Crystal & System & Method & Remark & Result \\
\hline
amorphous oxide of In and Zn in the atomic ratio 1:3 & Zn atom (bonded to 4 O; 2.57 Å from the defect) at an O vacancy holding two H (charge +2; as one H on metal and a hydroxyl; the missing O was bonded to 4 Zn; nearest metals Zn at 1.9 Å, Zn at 1.9 Å, Zn at 2.1 Å, Zn at 3.2 Å and Zn at 3.4 Å) & r²SCAN & such values missed their lab check; a learned potential made the glass & quadrupole coupling C_Q of ⁶⁷Zn 25.3 MHz; field-gradient asymmetry η 0.83 \\
amorphous oxide of Ga and Zn in the atomic ratio 1:5 & Zn atom (bonded to 4 O at 1.91 to 2.09 Å), defect-free, melt-quenched sample 5 & r²SCAN & such values missed their lab check; a learned potential made the glass & quadrupole coupling C_Q of ⁶⁷Zn -24.4 MHz; field-gradient asymmetry η 0.17 \\
amorphous oxide of Ga and Zn in the atomic ratio 1:1 & Zn atom (bonded to 3 O; to 4 O without the defect; 1.81 Å from the defect) at an O vacancy (charge 0; the missing O was bonded to 1 Ga and 2 Zn; nearest metals Ga at 1.4 Å, Zn at 1.5 Å, Zn at 1.8 Å, Ga at 3.3 Å and Ga at 3.4 Å) & r²SCAN & such values missed their lab check; a learned potential made the glass; the sign means little, as η is near 1 & quadrupole coupling C_Q of ⁶⁷Zn -24.6 MHz; field-gradient asymmetry η 0.91 \\
amorphous oxide of In and Zn in the atomic ratio 1:5 & Zn atom (bonded to 4 O; 3.33 Å from the defect) at interstitial H (charge -1; as H on metal; nearest metals Zn at 1.7 Å, Zn at 1.7 Å, Zn at 2.1 Å, Zn at 2.6 Å and In at 3.1 Å) & HSE06 on r2SCAN geometries & such values missed their lab check; a learned potential made the glass; usually not the lowest form at this charge & quadrupole coupling C_Q of ⁶⁷Zn -7.9 MHz \\
a-InGaZnO4 obtained at a quenching rate of 270 K ps⁻¹ & Zn atom (bonded to 4 O; 3.36 Å from the defect) at an O vacancy (charge +2; the missing O was bonded to 1 In, 1 Ga and 1 Zn; nearest metals Zn at 1.9 Å, In at 2.2 Å, Zn at 2.5 Å, Ga at 3.1 Å and Zn at 3.4 Å) & r²SCAN & such values missed their lab check; a learned potential made the glass; includes a lasting rearrangement of the glass & quadrupole coupling C_Q of ⁶⁷Zn 27.8 MHz; field-gradient asymmetry η 0.14 \\
amorphous In-Ga-Zn oxide (In:Ga:Zn = 2:1:3) & Zn atom (bonded to 4 O and 1 H; to 4 O without the defect; 2.22 Å from the defect) at an O vacancy with one H 3.7 Å away (charge +1; as H on metal; the missing O was bonded to 3 In and 2 Zn; the metals nearest to the vacant site are Zn at 2.2 Å, In at 2.2 Å, In at 2.3 Å, In at 2.5 Å and Zn at 2.5 Å) & HSE06 on r2SCAN geometries & such values missed their lab check; a learned potential made the glass & quadrupole coupling C_Q of ⁶⁷Zn 20.8 MHz \\
a-InGaZnO (In:Ga:Zn = 5:1:6) & Zn atom (bonded to 4 O and 1 H; to 5 O without the defect; 2.22 Å from the defect) at an O vacancy holding one H (charge +1; as H on metal; the missing O was bonded to 2 In and 2 Zn; nearest metals In at 1.8 Å, In at 2.1 Å, Zn at 2.4 Å, Zn at 2.7 Å and Zn at 2.9 Å) & r²SCAN & such values missed their lab check; a learned potential made the glass; includes a lasting rearrangement of the glass & quadrupole coupling C_Q of ⁶⁷Zn 18.8 MHz; field-gradient asymmetry η 0.84 \\
a-InGaZnO (In:Ga:Zn = 1:3:6) & Zn atom (bonded to 4 O; 3.31 Å from the defect) at interstitial H (charge -1; as H on metal; nearest metals Zn at 1.6 Å, Zn at 1.9 Å, Zn at 2.7 Å, Ga at 2.9 Å and Zn at 3.3 Å) & LAK on r2SCAN geometries & such values missed their lab check; a learned potential made the glass; usually not the lowest form at this charge; includes a lasting rearrangement of the glass & quadrupole coupling C_Q of ⁶⁷Zn 42.1 MHz \\
a-InGaZnO (In:Ga:Zn = 3:1:1) & Zn atom (bonded to 4 O; 2.56 Å from the defect) at interstitial H (charge +1; as a hydroxyl; nearest metals In at 2.4 Å, Zn at 2.6 Å, In at 2.6 Å, In at 2.9 Å and Ga at 3.0 Å) & LAK on r2SCAN geometries & such values missed their lab check; a learned potential made the glass & quadrupole coupling C_Q of ⁶⁷Zn -15.7 MHz \\
amorphous oxide of In and Zn in the atomic ratio 1:2 & Zn atom (bonded to 4 O; 2.24 Å from the defect) at an O vacancy (charge +2; the missing O was bonded to 1 In and 3 Zn; nearest metals Zn at 1.6 Å, Zn at 2.2 Å, Zn at 2.2 Å, In at 3.2 Å and In at 3.3 Å) & r²SCAN & such values missed their lab check; a learned potential made the glass; includes a lasting rearrangement of the glass & quadrupole coupling C_Q of ⁶⁷Zn 27.2 MHz; field-gradient asymmetry η 0.11 \\
amorphous oxide of In and Zn in the atomic ratio 2:1 & Zn atom (bonded to 4 O; to 5 O without the defect; 2.33 Å from the defect) at interstitial H (charge -1; as a hydroxyl; nearest metals Zn at 2.3 Å, In at 2.5 Å, In at 2.7 Å, In at 2.8 Å and In at 2.9 Å) & r²SCAN & such values missed their lab check; a learned potential made the glass; it may ionize in a larger cell; metals trap two of the electrons, and in HSE06 such forms are almost never as stable as charge +1 & quadrupole coupling C_Q of ⁶⁷Zn 26.2 MHz; field-gradient asymmetry η 0.67 \\
amorphous In-Ga-Zn oxide (In:Ga:Zn = 1:4:1) & Zn atom (bonded to 5 O; 2.56 Å from the defect) at an O vacancy holding two H (charge +2; as one H on metal and a hydroxyl; the missing O was bonded to 3 Ga and 1 Zn; nearest metals Ga at 1.8 Å, Ga at 2.0 Å, Ga at 2.4 Å, Zn at 2.7 Å and Ga at 3.5 Å) & LAK on r2SCAN geometries & such values missed their lab check; a learned potential made the glass; the sign means little, as η is near 1 & quadrupole coupling C_Q of ⁶⁷Zn 20.2 MHz \\
amorphous oxide of Ga and Zn in the atomic ratio 2:1 & Zn atom (bonded to 4 O at 1.93 to 2.05 Å), defect-free, melt-quenched sample 6 & HSE06 on r2SCAN geometries & such values missed their lab check; a learned potential made the glass & quadrupole coupling C_Q of ⁶⁷Zn 32.2 MHz \\
amorphous oxide of In and Zn in the atomic ratio 5:1 & Zn atom (bonded to 4 O; 2.25 Å from the defect) at interstitial H (charge -1; as H on metal; nearest metals In at 1.8 Å, In at 1.9 Å, Zn at 2.2 Å, Zn at 3.5 Å and In at 3.5 Å) & HSE06 on r2SCAN geometries & such values missed their lab check; a learned potential made the glass; usually not the lowest form at this charge & quadrupole coupling C_Q of ⁶⁷Zn 21.7 MHz \\
a-InGaZnO (In:Ga:Zn = 3:2:1) & Zn atom (bonded to 4 O at 1.98 to 2.07 Å), defect-free, melt-quenched sample 8 & HSE06 on r2SCAN geometries & such values missed their lab check; a learned potential made the glass & quadrupole coupling C_Q of ⁶⁷Zn 19.7 MHz \\
amorphous oxide of Ga and Zn in the atomic ratio 1:2 & Zn atom (with a share of the trapped electrons; neighbours O at 1.97, 2.00 and 2.03 Å; nearest metal Ga at 2.37 Å; 2.61 Å from the defect) at interstitial H (charge -1; as a hydroxyl; nearest metals Zn at 2.4 Å, Zn at 2.5 Å, Zn at 2.6 Å, Zn at 2.6 Å and Ga at 3.2 Å) & r²SCAN & such values missed their lab check; a learned potential made the glass; metals trap two of the electrons, and in HSE06 such forms are almost never as stable as charge +1; includes a lasting rearrangement of the glass & quadrupole coupling C_Q of ⁶⁷Zn 15.3 MHz; field-gradient asymmetry η 0.74 \\